Simulation summary

Crystal & Space group & System & Theory & Remark & Result \\
\hline
non-crystalline In–Ga–Zn oxide with [In]:[Ga]:[Zn] = 2:1:3 & - & Ga atom (bonded to 4 O; 2.84 Å from the defect) at interstitial H (charge +1; as a hydroxyl; nearest metals Ga at 2.5 Å, In at 2.5 Å, Ga at 2.8 Å, Zn at 2.9 Å and In at 2.9 Å) & HSE06 on r2SCAN geometries & such values missed their lab check; a learned potential made the glass & ⁷¹Ga C_Q -12.2 MHz \\
(110)-oriented InAs with a clean surface & - & etch step (*As)2(*AsH)InBr → the surface without it + InBr(g) (InBr leaving; once the site has reacted with 1 HBr), 1.57 nm² cell & HSE06-D3(BJ)//r2SCAN+rVV10 & not checked against measurements; the products lie above the transition state; the saddle covers only part of the step & energy barrier 2.40 eV; overall barrier including desorption (largest rise from any state to a later one) 2.98 eV \\
HfZrO4 (HZO) & P-1 & W_Hf center, an ordered alloy & DFT (r2SCAN) & the spin is unsure & N_unpaired (q = -4) 0.0 \\
elementary step *CO → *C + *O on Ir(211) in the presence of 9.1 preadsorbed CO per nm² & - & 1.09 nm² cell & r2SCAN+rVV10//rev-vdW-DF2 & not checked against measurements & ΔE_r (each adsorbed species calculated separately) 1.61 eV \\
Si (silicon) & - & (Au_Si + O_i) complex, net spin 1 μB at charge 0 and 0 μB at charge -1 & HISS & - & total mass-weighted distortion ΔQ (0/-1) 1.76 amu^½ Å; max. atomic displacement, 0/-1 0.09 Å \\
the gas-phase dissociation YCp2(SH) → YCp(SH) + Cp & - & - & r2SCAN-D4//ωB97X-D3(BJ) & not checked against measurements & bond dissociation energy at 0 K 4.48 eV \\
zincblende silicon carbide & - & vanadium incorporated on the Si sublattice, net spin 0 μB at charge +1 and 1 μB at charge 0 & DD-r2SCAN & such values missed their lab check & full width at half maximum of the emission band at 0 K for electron capture at charge +1 0.43 eV; full width at half maximum of the emission band at 0 K for hole capture at charge 0 0.41 eV \\
solid Cr(C14H16)(CO)3 (C14H16 has SMILES C=C(C)CC1=C(C)Cc2ccccc21) & - & molecular crystal, space group P21/c, 4 formula units per primitive cell & rev-vdW-DF2 & - & average Cr–C bond length 2.099 Å; minimum intermolecular O–H distance 2.32 Å; minimum intermolecular C–H distance 2.81 Å; shortest C···C contact between neighboring molecules 3.42 Å \\
the reaction SiICH3* → CH3* + SiI* on Mo/Si-terminated tetragonal MoSi2(110) & - & - & r2SCAN+rVV10//rev-vdW-DF2 & not checked against measurements & ΔE_r (each adsorbed species calculated separately) 0.34 eV \\
non-crystalline In–Ga–Zn oxide with [In]:[Ga]:[Zn] = 2:1:2 & - & Ga atom (bonded to 4 O; to 5 O without the defect; 2.06 Å from the defect) at an O vacancy (charge +2; the missing O was bonded to 2 In, 1 Ga and 1 Zn; nearest metals Ga at 2.1 Å, Zn at 2.4 Å, In at 2.4 Å, In at 2.7 Å and Ga at 3.0 Å) & DFT (r2SCAN) & such values missed their lab check; a learned potential made the glass; includes a lasting rearrangement of the glass & ⁷¹Ga C_Q -21.1 MHz; EFG asymmetry parameter η 0.37 \\
reaction Mo((CH3)3CN)2Cl2* → Mo((CH3)3CN)Cl2* + (CH3)3CN* on Mo(110) precovered with 9.1 CO per nm² & - & 1.75 nm² cell & rev-vdW-DF2 & this method missed its lab check on clean surfaces' barriers; the barrier may be far too high, as the path may not begin at the reactant's lowest pose; the surface itself rearranges; the layer rearranges into a higher form than its reference, and a lower one may exist; the clean surface was searched harder than the layer; only an estimate, as no saddle converged & ΔE_TS relative to the clean surface (gas-phase reference for both) 4.13 eV \\
2H-phase MoSe2 (P63/mmc) with 2.08% C-for-Se substitution (dopant concentration 6.7×10²⁰ cm⁻³) & - & bulk layered crystal, periodic array of neutral dopants, at the undoped r2SCAN+rVV10 lattice, no spin-orbit coupling & LAK on r2SCAN+rVV10 geometries & not checked against measurements & energy of the conduction-band valley on the K→H line at 0.25 of its length relative to the CB minimum, undoped host 0.172 eV; change on doping in the energy of the conduction valley at 0.25 of the way from K to H relative to the band edge -0.024 eV; K valley depth below the valence band maximum (undoped host) 0.313 eV; change on doping in the depth of the valence valley at K below the valence band edge -0.140 eV \\
amorphous In-Ga-Zn oxide (In:Ga:Zn = 1:1:2) & - & O atom (neighbours Zn at 1.95 Å (which has 4 O), Zn at 2.00 Å (4 O), Zn at 2.04 Å (4 O), Zn at 2.07 Å (4 O)), defect-free, quenched sample 6, 1 eV broadening, energy scale calibrated to ZnO's measured peak & r2SCAN with a full core hole & such values missed their lab check; a learned potential made the glass & rising-edge energy at 0.25 Mb in the O K-edge absorption spectrum 531.91 eV; O K-edge XAS intensity-weighted average energy (IWAE, 528–548 eV) 538.20 eV; position of the 1st of 2 absorption peaks at the O K edge 533.8 eV; energy position of oxygen K-edge XANES peak 2 of 2 540.6 eV \\
GaAs (gallium arsenide) & - & N_i center, net spin 0 μB at charge +1 and 1 μB at charge 0, in a metastable form at charge +1 & DD-r2SCAN & one charge would lose its carrier to a band & (+1/0) thermodynamic transition level above the valence band edge -0.01 eV; (+1/0) thermodynamic transition level below the conduction band edge 1.36 eV \\
HCOO on Ru(0001) with 2.9 preadsorbed CH2CHCH2 per nm² & - & 1.02 nm² cell & rev-vdW-DF2 & - & d(O_ads–Ru_surf), shortest 2.15 Å; O–C bond length in the adsorbate 1.27 Å; C–H bond length in the adsorbate 1.11 Å \\
reaction Rh(EtCp)(chd)(g) + 2 chd(g) → Rh(s) + 3 C6H6(g) + 7/2 C2H2(g) + 4 H2(g) & - & chd: 1,3-cyclohexadiene & rev-vdW-DF2 & this method missed its lab check, putting depositions too far uphill & electronic reaction energy ΔE_r 8.03 eV; Δ_rG at 200 °C, p_i = 1 bar for every gas 1.78 eV; Δ_rG at 300 °C, p_i = 1 bar for every gas 0.72 eV; Δ_rG at 400 °C, p_i = 1 bar for every gas -0.36 eV \\
rutile germanium dioxide & - & Pd_Ge center, charge -1, spin 1/2, about C2h symmetry, nucleus: Ge with 6 O at 1.80 to 1.92 Å, 3.47 Å from the atom with the most spin, mean of 4 alike & DD-PBE0 on HSE06 geometries & the isotropic part lacks core polarization & isotropic component of the germanium-73 hyperfine tensor -6.91 MHz; ⁷³Ge axial hyperfine parameter b (defined by A∥ = a + 2b) -0.38 MHz \\
Mg-doped monoclinic HfO2 (P21/c) with Mg on 6.25% of cation sites and charge-compensating vacancies on 3.12% of O sites & - & clamped to the polar phase's (111) plane at -2% biaxial strain, in its own lowest orientation, one quasi-random Hf30Mg2O62 cell & r2SCAN+rVV10 & not checked against measurements; the monoclinic phase is strongly distorted & average clamped static dielectric constant 19.8; strain-clamped static permittivity along the film normal, long axis at ~55° and twofold axis at ~55° to the normal, normal within its acute angle 19.4; ε_∞ (mean) 4.47; smallest principal component of the clamped static dielectric tensor 15.5; intermediate principal component of the static permittivity tensor (clamped) 19.7; largest principal static ε_r at constant strain 24.3 \\
hydroxylated (0001) surface of α-Al2O3 with a bridging OH density of 15.3 nm⁻² & - & N atom (in a molecule with no bond to the surface; bonded to 2 N; accepting an H bond from O) of intact adsorbed benzotriazole, coverage 0.73 per nm² & HSE06 ΔSCF on r2SCAN+rVV10 geometries & not checked against measurements & core-level N 1s binding-energy shift (relative to N bonded to 2 N in gaseous benzotriazole) -1.26 eV \\
rutile SnO2 & P42/mnm & As on O's site, charge +5, As relaxed off the site, like an interstitial beside a vacancy, no free-carrier scattering, averaged over directions & r2SCAN + T-matrix and Boltzmann transport & this method missed its lab check on dopants that give free carriers; the defect's scattering is probably a little low; its structure depends on the supercell's size & lattice thermal conductivity (LTC) with 1 × 10^17 defects/cm^3 at room temperature 47.0 W/mK; lattice component of the thermal conductivity at room temperature with 1 × 10¹⁸ defects per cm³ 46.0 W/mK; lattice thermal conductivity (LTC) with 1 × 10^19 defects/cm^3 at room temperature 38.8 W/mK; phonon thermal conductivity at room temperature and a defect density of 1 × 10²⁰ cm⁻³ 19.8 W/mK; lattice thermal conductivity at room temperature for a defect concentration of 1 × 10²¹ cm⁻³ 6.89 W/mK \\
cubic Y2O3 & Ia-3 & Bi on Y's site, charge -1, spin 1/2, on the Y site with 6 O at a mean 2.28 Å, about C3 symmetry, nucleus: O with 3 Y at 2.20 to 2.30 Å and 1 Bi at 2.37 Å, 2.37 Å from the atom with the most spin, mean of 3 alike & hybrid DFT (HSE06) & this charge is never the stable one & principal component of A(¹⁷O) with the smallest absolute value -15.2 MHz; oxygen-17 hyperfine interaction tensor eigenvalue with the middle absolute value -15.4 MHz; ¹⁷O A-tensor eigenvalue of largest magnitude -35.8 MHz; core-polarization contribution to the ¹⁷O isotropic hyperfine coupling constant 4.90 MHz \\
non-crystalline In–Ga–Zn oxide with [In]:[Ga]:[Zn] = 2:3:1 & - & O atom (bonded to 2 Ga and 1 Zn; 2.82 Å from the defect) at an O vacancy (charge 0; the missing O was bonded to 1 In and 2 Ga; nearest metals Ga at 1.6 Å, In at 1.7 Å, Ga at 2.8 Å, Ga at 3.2 Å and Ga at 3.6 Å) & DFT (r2SCAN) & such values missed their lab check; a learned potential made the glass; includes a lasting rearrangement of the glass & nuclear quadrupole coupling constant C_Q of ¹⁷O 4.85 MHz; EFG asymmetry parameter η 0.44 \\
amorphous GaZnO_x (Ga/Zn = 1/1) & - & Zn atom (bonded to 4 O; 3.18 Å from the defect) at interstitial H (charge +1; as a hydroxyl; nearest metals Ga at 2.4 Å, Zn at 2.6 Å, Zn at 2.9 Å, Ga at 3.2 Å and Zn at 3.2 Å) & HSE06 on r2SCAN geometries & such values missed their lab check; a learned potential made the glass; includes a lasting rearrangement of the glass & electric quadrupole interaction constant C_Q(⁶⁷Zn) 41.4 MHz \\
orthorhombic RhSi (rhodium silicide) & Pnma & vacancy-mediated migration of vanadium, on Rh's site, paired with a vacancy of Rh, axes b < a < c & optB86b-vdW on r2SCAN geometries & the same calculation in r2SCAN missed its lab check; an upper bound & E_a for diffusion at constant c_v 2.59 eV \\
cubic SrTiO3 & Pm-3m & Ir on Sr's site & hybrid DFT (HSE06) & a further charge may be stable & most positive stable charge 5 e; lowest charge state that is stable -1 e \\
CdTe (cadmium telluride) & - & Cu_i center, in the lowest form on its migration path & DFT-PBEsol & a rival form or path lies close; not checked against measurements & lowest principal value of the elastic dipole tensor for q = +1, E_F = E_VBM (positive = expansive) 2.4 eV; elastic dipole tensor, middle principal component, q = +1, E_F at VBM, positive if the defect expands the lattice 2.4 eV; elastic dipole tensor, max. principal value (q = +1, E_F at VBM, > 0 for expansion) 4.8 eV \\
the reactant complex of the gas-phase protolysis In(CH3)3 + CH3SH → In(CH3S)(CH3)2 + CH4 & - & singlet & PW6B95-D3(BJ)//ωB97X-D3(BJ) & not checked against measurements & H(298 K) − ΣH(free reactants, 298 K) -37.8 kJ/mol \\
reaction NiCp(NO)* → Ni(cyclo[CCHCHCHCH])(NO)* + H* on Ni/Si-terminated NiSi(010) (axes b < a < c) & - & - & rev-vdW-DF2 & this method puts whole depositions too far uphill; an adsorbate's ring lies on the surface, and has nearly left its metal & ΔE_r (each adsorbed species calculated separately) -0.12 eV \\
HfO2 with the monoclinic P21/c structure and dual cation substitution by Mg (3.12%) and Mo (3.12%) & - & stress-free, one quasi-random Hf30MgMoO64 cell & DFT (LDA) & not checked against measurements & ε_∞ (mean) 5.13 \\
hexagonal Pd2Si (palladium silicide) & P-62m & B hopping between interstitial positions, in the fastest direction, nearly isotropic, under 1 bar each of B2H6 and H2, as if the solution stayed dilute and no compound formed & r2SCAN+rVV10 + harmonic transition-state theory on rescaled r2SCAN geometries and vibrations & not checked against measurements & log₁₀ of the permeability Φ (atoms m⁻¹ s⁻¹) at 100 °C -1.5 \\
monoclinic hafnium oxide & P2_1/c & (Ca_Hf + F_i) complex, net spin 0 μB at charge -1 and 1 μB at charge -2 & hybrid DFT (HSE06) & the same atoms are lower as another defect; it has rearranged away from the named sites; one charge is never the lowest (negative U) & (-1/-2) thermodynamic transition level above the valence band edge 2.67 eV; (-1/-2) thermodynamic transition level below the conduction band edge 3.05 eV \\
hydroxylated (-111) surface of monoclinic ZrO2 with 4.5 bridging OH groups per nm² & - & C atom (in C6H16HfN2; bonded to 3 H and N; one of 2 alike) of the adsorbed product of the step O-H* + O-Hf(NEtMe)3* → (O)2Hf(NEtMe)2* + HNEtMe (earlier: Hf(NEtMe)4 binds at O-H and loses NEtMe as HNEtMe), coverage 0.75 per nm² & HSE06 ΔSCF on r2SCAN+rVV10 geometries & not checked against measurements; the product may have lower forms & core-level C 1s binding-energy shift relative to C bonded to 3 H and N in gaseous Hf(NEtMe)4, a mean over 4 such atoms -0.82 eV \\